DFT results

crystal & space group & system & method & calculated minimum vertical band gap [eV] & measured \\
\hline
MgAl2SnO6 & R32 & at 8 GPa & optB86b-vdW & 1.829 & - \\
monoclinic Ba1 S2 Sn1 & P2₁/c & +1% isotropic strain within the (010) plane & LDA & 1.740 & unstrained Ba1 S2 Sn1 (monoclinic, P21/c): band gap 2.4 eV \\
RbO4Cl & F-43m & +2.4% biaxial strain in the (001) plane & GW (G0W0@PBE) & 8.374 & - \\
AgCuBr2 & P3m1 & - & GGA-PBE & 0.394 & - \\